{"formula": "Tl2HgGeSe4", "sg": "I-42m", "xc": "r2SCAN+rVV10 shifted to the HSE06 gap", "calculated E_onset − Eg [eV]": 0.52, "lowest photon energy with direct absorption coefficient α_dir ≥ 10 μm⁻¹ [eV]": 2.11, "direct optical absorption coefficient α at λ = 589 nm [per μm]": 10, "ideal PCE at 0.5 μm absorber thickness (direct transitions only) [%]": 18.2}
{"formula": "AgRhMg₄", "sg": "No. 123", "xc": "DFT (r2SCAN)", "bulk modulus B [GPa]": 67}
{"formula": "Ni₄HfSc₃", "sg": "No. 139", "xc": "DFT (r2SCAN)", "reflection dip wavelength λ_dip [nm]": 570, "reflectance at the local minimum of the reflection spectrum [%]": 34}
{"formula": "CrSr₂N₃", "sg": "No. 2", "xc": "DFT (r2SCAN)", "conduction-band effective mass at 35° from the normal to the (001) plane [m0]": 0.81, "effective electron mass at 17° to the a direction [m0]": 2.1, "me* at 31° from the (010) plane normal [m0]": 5.1}
{"formula": "NiCu₂Cs₂F₆", "sg": "No. 12", "xc": "r2SCAN+U", "splitting between the top valence band and the next same-spin band [eV]": 0.00}
{"formula": "OsNa₃H₇", "sg": "No. 136", "xc": "DFT (r2SCAN)", "m* of holes parallel to the (001) plane [m0]": 13, "effective hole mass along the crystallographic c axis [m0]": 31}
{"formula": "Ir₄RhNb₅", "sg": "No. 123", "xc": "DFT (r2SCAN)", "average volume of niobium atoms by Bader partitioning [Å³]": 12.9, "average volume of rhodium atoms by Bader partitioning [Å³]": 17.8, "average volume of iridium atoms by Bader partitioning [Å³]": 19.0}
{"formula": "CrNi2Pt", "sg": "I-4m2", "xc": "DFT (r2SCAN)", "CIE L*": 83, "redness (a*)": 0.00, "CIE b*": -1, "chroma in the CIE L*a*b* colour space": 1}
{"formula": "Mg4PtGa3", "sg": "Pmm2", "xc": "DFT (r2SCAN)", "density of electronic states at εF [per eV per atom]": 0.31}
{"formula": "Ni₄Sr₃P₄", "sg": "No. 71", "xc": "DFT (r2SCAN)", "ρλ product along the least favorable axis [×10⁻¹⁶ Ω m²]": 27.2}
{"formula": "Sn₃AuPd₄Sr₂", "sg": "No. 115", "xc": "DFT (r2SCAN)", "Sn 5p orbital occupancy per atom": 3.0, "Sn 5p-band center vs. EF (occupied states) [eV]": -2.75}
{"formula": "ScAg₃F₆", "sg": "No. 182", "xc": "DFT (r2SCAN)", "Vzz(Sc) [×10²¹ V/m²]": -1.76, "Sc-site field-gradient asymmetry parameter": 0.00, "absolute value of the nuclear quadrupole coupling constant of scandium [MHz]": 9.37, "highest pure quadrupole resonance frequency of scandium [MHz]": 2.01, "Vzz(F) [×10²¹ V/m²]": 3.44, "F-site field-gradient asymmetry parameter": 0.81}
{"formula": "Nd₂GeCl₂", "sg": "No. 164", "xc": "r2SCAN+rVV10 shifted to the HSE06 gap", "ordinary index no at 589 nm (E ⊥ c)": 1.46, "c-axis refractive index at 589 nm": 3.22}
{"formula": "V₂KBr₈", "sg": "No. 12", "xc": "r2SCAN+U+rVV10", "formation energy [eV per atom]": -1.0}
{"formula": "HgK₆Se₄", "sg": "No. 186", "xc": "r2SCAN+rVV10", "density-of-states mass of conduction electrons [m0]": 0.32, "effective conduction band density of states (300 K) [cm^-3]": 4.5e+18, "spacing of the two lowest CBs [eV]": 0.96, "effective mass (holes) [m0]": 2.1, "hole DOS effective mass [m0]": 2.6, "effective density of states at the valence band edge at 300 K [cm^-3]": 1.1e+20}
{"formula": "In₃LiAs₂Se₂", "sg": "No. 115", "xc": "r2SCAN+rVV10 shifted to the HSE06 gap", "calculated E_onset − Eg [eV]": 0.07, "lowest photon energy with direct absorption coefficient α_dir ≥ 10 μm⁻¹ [eV]": 2.35, "direct optical absorption coefficient α at λ = 589 nm [per μm]": 6.7, "ideal PCE at 0.5 μm absorber thickness (direct transitions only) [%]": 30.5}
{"formula": "Sr4Mg3Ag2", "sg": "C2/m", "xc": "DFT (r2SCAN)", "unscreened Drude ħω_p [eV]": 3.33, "minimum unscreened plasma energy over polarizations [eV]": 2.91, "first (lowest) plasmon energy [eV]": 5.01, "localised surface plasmon Q factor (−ε1/ε2) for 633 nm light": 1.3, "solar absorptance at zero transmittance [%]": 28, "visible light transmittance of a 10 nm film [%]": 48}
{"formula": "Al₄Ir₅Ta", "sg": "No. 123", "xc": "DFT (r2SCAN)", "average volume per atom [Å³ per atom]": 14}
{"formula": "GaZnMg₂", "sg": "No. 123", "xc": "DFT (r2SCAN)", "remark": "metallic, and in good metals electrons carry most of the heat", "B/G": 4.00, "speed of longitudinal sound waves [km s⁻¹]": 4.17, "vt [km s⁻¹]": 1.80, "average sound speed v_avg [km s⁻¹]": 2.04, "characteristic Debye temperature Θ [K]": 232, "minimum phonon thermal conductivity [W m⁻¹ K⁻¹]": 0.63}
{"formula": "NpI₂F", "sg": "No. 160", "xc": "r2SCAN+rVV10", "m* of holes parallel to the (001) plane [m0]": 15}
{"formula": "C₉H₁₇NO₂", "sg": "No. 2", "xc": "r2SCAN+rVV10", "average volume per atom [Å³ per atom]": 8}
{"formula": "C14H28MnN6O4S2", "sg": "P-1", "xc": "r2SCAN+rVV10 shifted to the HSE06 gap", "lowest photon energy with direct absorption coefficient α_dir ≥ 1 μm⁻¹ [eV]": 5.84, "calculated E_onset − Eg [eV]": 1.03, "lowest photon energy with direct absorption coefficient α_dir ≥ 10 μm⁻¹ [eV]": 6.01, "direct optical absorption coefficient α at λ = 589 nm [per μm]": 0.00, "ideal PCE at 0.5 μm absorber thickness (direct transitions only) [%]": 0.0}
{"formula": "GaVRh₂", "sg": "No. 123", "xc": "DFT (r2SCAN)", "G [GPa]": 104, "elastic modulus (E) [GPa]": 269, "ν": 0.30, "ρ [g/cm3]": 10, "hydrostatic bulk modulus [GPa]": 220, "elastic anisotropy (universal index)": 0.67}
{"formula": "La3SnC", "sg": "Pm-3m", "xc": "DFT (r2SCAN)", "La 5d orbital occupancy per atom": 2.0, "La 4f orbital occupancy per atom": 0.2, "La 4f-band center vs. EF (occupied states) [eV]": -1.46, "Sn 5s orbital occupancy per atom": 1.4, "Sn 5s-band center vs. EF (occupied states) [eV]": -7.05, "Sn 5p orbital occupancy per atom": 3.1}